DFT results

Hf5C5O2 (space group C2/m) / PBE / mean distance from the C site to its first shell of neighbours: 2.176 Å